{"formula": "Sc2AlN3", "sg": "I4/mmm", "case": "+3% uniaxial strain along [110]", "xc": "SevenNet-0+D3(BJ) (machine-learned potential)", "atomic volume [Å^3/atom]": 10.5}
{"formula": "tetragonal Ti₂Ir₃Pt₃B₂", "sg": "No. 99", "xc": "r2SCAN+SOC", "density of states within about 0.2 eV of the Fermi energy [states/eV per atom]": 0.462}
{"formula": "D022 NbAl3", "sg": "I4/mmm", "case": "at 3 GPa", "xc": "PBE", "density of states within about 0.2 eV of the Fermi energy [states/eV per atom]": 0.133, "polarization-averaged intraband plasma energy [eV]": 1.645, "Drude ħω_p (ab-plane component) [eV]": 1.604, "c-axis Drude plasma frequency [eV]": 1.722, "directionally averaged resistivity–mean free path product [10⁻¹⁶ Ω m²]": 73.38, "(ρλ)_ab [10⁻¹⁶ Ω m²]": 78.70}
{"formula": "monoclinic InAl₃O₆", "sg": "No. 8", "xc": "SevenNet-l3i5 (machine-learned potential)", "lowest zone-centre optic mode frequency (negative when imaginary) [cm-1]": 80.70}
{"formula": "trigonal LiZnMnF₆", "sg": "No. 150", "xc": "PBE+U", "maximum atom-resolved spin moment [μ_B]": 3.850}
{"formula": "L10 NiPd", "case": "[100], [001] shear strain component = +3.6%", "xc": "r2SCAN", "magnetic moment [μB per atom]": 0.60}
{"formula": "monoclinic Ga₅Al₃N₈", "sg": "No. 8", "case": "+1.5% [001] uniaxial strain", "xc": "PBEsol", "longest center-to-vertex distance in the N coordination polyhedron [angstrom]": 1.969, "mean transverse strain ε_trans [%]": -0.359}
{"formula": "monoclinic NaMgBO₃", "sg": "No. 15", "case": "-1% [100] uniaxial strain", "xc": "PBE", "longest center-to-vertex distance in the Mg coordination polyhedron [angstrom]": 2.138, "mean transverse strain ε_trans [%]": 0.149}
{"formula": "monoclinic Al₂Ga₂P₃As", "sg": "No. 6", "case": "-1.6% [100] uniaxial strain", "xc": "r2SCAN+D4", "reciprocal of the direction-averaged inverse hole effective mass [m0]": 0.338}
{"formula": "tetragonal SrTi₃O₆", "sg": "No. 123", "xc": "MACE-MPA-0 (machine-learned potential)", "bulk elastic modulus [GPa]": 178}
{"formula": "Co4HfZrSi4", "sg": "C2/m", "case": "-1% uniaxial strain along [100]", "xc": "PBEsol", "density of states within about 0.2 eV of the Fermi energy [states/eV per atom]": 0.537, "strain energy per atom [meV/atom]": 1.312, "σ (uniaxial, tension positive) [GPa]": -2.877}
{"formula": "trigonal Ge₂ScGaS₅", "sg": "No. 156", "case": "at 8 GPa", "xc": "rev-vdW-DF2", "a-axis length [angstrom]": 3.597, "c [angstrom]": 14.28, "crystal density [g/cm^3]": 4.360, "mean nearest-neighbor separation [angstrom]": 2.489, "shortest Sc nearest-neighbour distance [angstrom]": 2.442, "longest center-to-vertex distance in the Sc coordination polyhedron [angstrom]": 2.636}